[PBEsol] α-cristobalite SiO2(101) surface with 4.9 single silanol groups per nm², band of the Hf-O stretch of OH bonded to Hf (the 3rd highest in wavenumber of 3 such; 2 modes per cell) at the reacting site before the step Hf-O-H* + ZrCl4 → Hf-O-ZrCl3* + HCl (earlier: HfCl4 binds at O-H and loses Cl as HCl, then H2O replaces the grafted group's Cl with OH, releasing HCl (three times)), lateral cell size 1.6 nm² (remark: not checked against measurements): infrared intensity (per cell, field normal to the surface) = 2.3 km/mol
[r2SCAN+rVV10] clean (2 × 1) Si(001) surface, band of the antisymmetric Si-H stretch of SiH3 bonded to Si (one mode per cell) at the reacting site after the step Si2H6(g) → Si2H5* + H* (at the two atoms of one dimer (bare Si and bare C)), lateral cell size 2.4 nm² (remark: not checked against measurements; this method's intensities are noisy on Si and Ge, and weak ones by twofold or more; the product may have lower forms): infrared intensity (per cell, field normal to the surface) = 40 km/mol
[PBEsol] bare (0001)-oriented β-Si3N4 surface, band of the rock of CH3 bonded to N (mixed with the rock of CH3 bonded to C; twist of CH2 bonded to C and N; the highest in wavenumber of 3 such; one mode per cell) at the reacting site after the step Hf(NEtMe)4 → Hf(NEtMe)3* + NEtMe*, lateral cell size 1.5 nm² (remark: not checked against measurements; the product may have lower forms; rough, from few k-points): infrared intensity (per cell, summed over both in-plane directions) = 91 km/mol